Simulation summary

Q: What does r2SCAN+rVV10 give for the ligand transfer O* + SiF4 → O-SiF3* + F*, which hands F to a top Hf atom (originally bonded to 6 O) on bare m-HfO2(-111) surface (1.31 nm² cell) (remark: not checked against measurements; a higher saddle may lie on the way; the saddle covers only a later part of the step; the saddle covers only part of the step)?
A: The transition-state energy relative to the final state, E_TS − E_FS is 0.11 eV.

Q: What does RPBE//r2SCAN+rVV10 give for the etch step (*Ge)2(*SiCl)SiCl + Cl(g) → (*Ge)(*SiCl)SiCl2 + *Ge• (Cl• breaking the Si-Ge back bond, from the Si side; Ge in place of two of the site's Si neighbours) on dimer-reconstructed Si(100)-(2×1) surface with each dimer atom capped by one Cl (1.18 nm² cell) (remark: r2SCAN+rVV10 missed its lab check on barriers; its electronic state is in doubt; semilocal DFT tends to lower or remove radicals' barriers; the saddle covers only part of the step; the saddle may be that of another motion)?
A: The backward barrier from an intermediate is 1.01 eV.

Task: estimate the HSE06 result for a threefold-coordinated Si atom with one dangling bond and three O neighbours, near the interface between SiO2 and Si0.75Ge0.25(110) strained to the Si lattice (4.3 Å into the amorphous SiO2 from interface 2, total charge 0, reaction: Si• + H2S → Si-SH + H) (remark: one path at one site in one model; the bonds that change differ from those named; only one step of a longer route, starting from an intermediate; not checked against measurements).
Answer: back-reaction barrier, E_b,rev 0.43 eV

Q: What does RPBE give for a C dangling bond with three Si back bonds near the interface of SiO2 on 4H-SiC{0001} polar faces (0.8 Å into the 4H-SiC from interface 2, the C face, (000-1), of 4H-SiC against SiO2, total charge 0, reaction: C-H → bare C + H on a nearby anion) (remark: one path at one site in one model; the products have a lower arrangement; the same calculation in HSE06 missed its lab check)?
A: The back-reaction barrier, E_b,rev is 0.27 eV and the reaction energy is 2.25 eV.